Simulation summary

PBEsol on HSE06 geometries predicts that the Y-Y pair (Y_Al–Y_Al) in α-aluminum(III) oxide in R3̄c, #167 (charge +2, spin 1, about C1 symmetry, nucleus: O with 3 Al at 1.87 to 2.02 Å, with the most spin) has an isotropic ¹⁷O hyperfine coupling a of -11.1 MHz, an axial ¹⁷O hyperfine coupling b (A∥ = a + 2b) of -38.1 MHz, a quadrupole coupling eQVzz/h of ¹⁷O of -7.29 MHz and a net spin on the atom (in its Voronoi cell) of 0.482 electrons. DD-PBE0 on HSE06 geometries gives the Ge-Ga pair (Ge_Zr–Ga_Zr) in monoclinic zirconium(IV) oxide (charge 0, spin 1/2, about C1 symmetry, nucleus: O with 1 Ga at 1.91 Å and 2 Zr at 2.21 to 2.25 Å, 2.26 Å from the atom with the most spin) (remark: a lower, rearranged state exists) an isotropic ¹⁷O hyperfine coupling a of -62.9 MHz, an axial ¹⁷O hyperfine coupling b (A∥ = a + 2b) of -61.5 MHz, a quadrupole coupling eQVzz/h of ¹⁷O of -4.84 MHz and a net spin on the atom (in its Voronoi cell) of 0.377 electrons. PBEsol on HSE06 geometries predicts that the Sn-Sn pair (Sn_Hf–Sn_Hf) in baddeleyite-type hafnium(IV) oxide (charge +1, spin 1/2, about C1 symmetry, nucleus: O with 1 Sn at 2.17 Å and 2 Hf at 2.18 to 2.24 Å, with the most spin) has an isotropic ¹⁷O hyperfine coupling a of -17.3 MHz, an axial ¹⁷O hyperfine coupling b (A∥ = a + 2b) of -64.4 MHz, a quadrupole coupling eQVzz/h of ¹⁷O of -5.26 MHz and a net spin on the atom (in its Voronoi cell) of 0.440 electrons. DFT-HSE06 gives Co on Hf's site in HfSiO4 in I41/amd (charge +1, spin 3, about C1 symmetry, nucleus: O with 1 Si at 1.64 Å, 1 Co at 1.93 Å and 1 Hf at 2.28 Å, 1.93 Å from the atom with the most spin) (remark: a lower, rearranged state exists; the ground state is unsure) an isotropic ¹⁷O hyperfine coupling a of -16.5 MHz, an axial ¹⁷O hyperfine coupling b (A∥ = a + 2b) of -1.89 MHz, a quadrupole coupling eQVzz/h of ¹⁷O of -4.10 MHz, a field-gradient asymmetry η of 0.60, a net spin on the atom (in its Voronoi cell) of 0.157 electrons and a net s spin on the atom (in its PAW sphere) of 0.012 electrons. DFT-HSE06 gives the Ta-F pair (Ta_Hf–F_O) in ordered Hf₀.₅Zr₀.₅O₂ in Pc, #7 (polar orthorhombic phase, Hf and Zr in alternate (001) planes, charge -1, spin 1/2, on the O site with 2 Hf and 2 Zr at a mean 2.19 Å, about C1 symmetry, nucleus: O with 1 Ta at 2.09 Å, 2 Zr at 2.09 to 2.10 Å and 1 Hf at 2.48 Å, 2.09 Å from the atom with the most spin) (remark: this charge is never the stable one) an isotropic ¹⁷O hyperfine coupling a of -1.40 MHz, an axial ¹⁷O hyperfine coupling b (A∥ = a + 2b) of -5.69 MHz, a quadrupole coupling eQVzz/h of ¹⁷O of -1.89 MHz, a field-gradient asymmetry η of 0.75, a net spin on the atom (in its Voronoi cell) of 0.058 electrons and a net p spin on the atom (in its PAW sphere) of 0.017 electrons. DD-PBE0 on HSE06 geometries gives the K-B pair (Kᵢ–B_Si) in alpha-quartz silicon(IV) oxide in P3₂21, #154 (charge +1, spin 1/2, about C1 symmetry, nucleus: O with 2 Si at 1.60 to 1.62 Å, 2.48 Å from the atom with the most spin) an isotropic ¹⁷O hyperfine coupling a of -15.2 MHz, an axial ¹⁷O hyperfine coupling b (A∥ = a + 2b) of -8.20 MHz, a quadrupole coupling eQVzz/h of ¹⁷O of -5.19 MHz and a net spin on the atom (in its Voronoi cell) of 0.041 electrons.